| Crystal | Space group | Case | observed | Functional | Remark | Result |
|---|---|---|---|---|---|---|
| Hf₂Ta₂WC₅ | R-3m | Mo_W, site fraction 1/4 | - | r²SCAN | - | electronic DOS in a window of about ±0.4 eV centered on the Fermi energy 0.274 states/eV per atom |
| In₃Al₂N₃As₂ | Cm | Vac_Al[0] (3-fold site), 30-atom cell, chemical potentials of the pure elements | - | r²SCAN | - | formation energy 4.82 eV |
| Ca3PdAg2 | P4/mmm | Au substituting for Pd, 1 in 4 | - | AM05 | doubtful: it includes the strain energy of another functional's geometry | substitution energy E_sub 0.00 eV |
| ordered In₀.₂₅Al₀.₇₅Sb | Cm | (010) surface, d_slab = 6.6 Å | - | HSE06 | - | calculated minimum vertical band gap 0.765 eV |
| Mg₃Cu₂Zn₂P₄ | P-3m1 | Au_Zn, site fraction 1/8 | - | TM | doubtful: it includes the strain energy of another functional's geometry | substitution energy E_sub 0.43 eV |
| Ti₂MoAu | Fm-3m | (110) surface, d_slab = 8.9 Å | - | EAM (force field) | - | E_surf 1.33 J m⁻² |
| β-nickel diphosphate | - | (110) surface, d_slab = 9.9 Å | - | HSE06 | not the ground state | ionization energy 8.19 eV |
| La₂FeZnO₆ | R-3 | Fe_Zn[0], 40-atom cell, chemical potentials of the pure elements | - | PBEsol | doubtful | formation energy 0.01 eV |
| GdSi | Pnma | (010) surface, 5.8 Å film | - | PBEsol | - | E_surf 1.30 J m⁻² |
| rutile GeO2 | P42/mnm | Se substituting for Ge, 1 in 16 | - | MS1 | doubtful: it includes the strain energy of another functional's geometry | substitution energy E_sub 4.73 eV |
| SrYCuS₃ | P2₁/m | (010) surface, d_slab = 7.7 Å | - | r2SCAN+D3(BJ) | - | ionization energy 4.85 eV |
| Ba₂Sr₃SnS₆ | C2 | - | - | r²SCAN | doubtful | harmonic mean of the directional hole effective masses 3.560 m_0 |
| TaSn₂ | P3₂12 | Ge_Sn, site fraction 1/18 | - | PET-OMat-S (machine-learned potential) | - | substitution energy E_sub -0.28 eV |
| MgScPt | P-62m | (10-10) surface, 18.4 Å film | - | HSE03 | - | calculated band gap E_g 0.00 eV |
| Ta2Co | I4/mcm | Mo substituting for Co, 1 in 8 | - | AM05 | - | electronic DOS in a window of about ±0.4 eV centered on the Fermi energy 1.004 states/eV per atom |
| GeAs₂Te₄ | R-3m | - | - | LDA | - | calculated largest energy gap near the Fermi level 0.209 eV; calculated E_gap (HOMO-LUMO) 0.209 eV |
| Sc4Pd2AgIn | C2/m | - | - | PBEsol | - | cell volume per atom 19.0 Å³/atom |
| Sr₂Zr₂Sb₂OF₂ | I4/mmm | - | - | optB88-vdW | - | electronic DOS in a window of about ±0.4 eV centered on the Fermi energy 0.289 states/eV per atom |
| CaAuInGa | C2/m | (110) surface, d_slab = 8.2 Å | - | PET-OMAD-S (machine-learned potential) | - | E_surf 0.88 J m⁻² |
| ordered Cd₀.₇₅Hg₀.₂₅Se₀.₅Te₀.₅ | Pm | Sb_Se (next to 3 Cd and 1 Hg), site fraction 1/8 | - | r2SCANh | doubtful: the cell isn't fully relaxed | calculated largest energy gap near the Fermi level 0.255 eV; calculated E_gap (HOMO-LUMO) 0.000 eV; total magnetic moment per cell 0.500 μB; largest on-site spin moment 0.104 μB |
| Cd₃SnSe₄ | P4/mmm | - | - | r²SCAN | - | a 4.090 Å; unit cell dimension c 11.48 Å |
| ZrSnPt₂S₈ | P-3m1 | Vac_S[0] (site 4 of 4), 36-atom simulation cell | - | r2SCAN+rVV10 | - | calculated largest energy gap near the Fermi level 0.392 eV; calculated E_gap (HOMO-LUMO) 0.392 eV |
| In2GeTe | I-42d | (110) surface, 9.0 Å film | - | PBEsol | - | E_surf 0.43 J m⁻² |
| AuBe5-type UNi₅ | - | Hᵢ[0], 24-atom cell, Ni-rich growth conditions | - | r2SCAN-L | doubtful: it includes the strain energy of another functional's geometry | formation energy -0.08 eV |
| Cd2Zn4S5Se | Cm | neutral Cd vacancy (next to 2 S and 2 Se), 36-atom cell | - | HSE06 | - | calculated largest energy gap near the Fermi level 1.760 eV; calculated E_gap (HOMO-LUMO) 1.760 eV |
| NbNi₂ | I4/mmm | Vac_Nb[0], 27-atom cell, Ni-rich growth conditions | - | HSE06 | doubtful: it includes the strain energy of another functional's geometry | formation energy 3.64 eV |
| Ni₃GeSe₄ | I-42m | Se_Ge[0], 32-atom cell, chemical potentials of the pure elements | - | mBEEF | doubtful: it includes the strain energy of another functional's geometry | formation energy 1.43 eV |
| Y₂ScAs₂ | P4/mbm | Vac_Sc[0], 30-atom simulation cell | - | HLE17 | - | electronic DOS in a window of about ±0.4 eV centered on the Fermi energy 0.793 states/eV per atom |
| SrHN | Cmcm | (001) surface, 16.3 Å film | - | r²SCAN | - | ionization energy 2.70 eV |
| monoclinic Lu2O3 | C2/m | neutral Lu interstitial, 30-atom cell | undoped Lu2O3 (Ia-3): band gap 5.5 eV | rev-vdW-DF2 | - | calculated largest energy gap near the Fermi level 3.006 eV; calculated E_gap (HOMO-LUMO) 0.000 eV |
| ScNbRuRh | F-43m | - | - | PBEsol | without LO-TO splitting | maximum zone-center phonon frequency (no LO-TO splitting) 260 cm-1 |
| delta-Al₃Ni₂ | - | Li_Al (6-fold site), site fraction 1/18 | - | PBEsol | - | substitution energy E_sub 1.48 eV |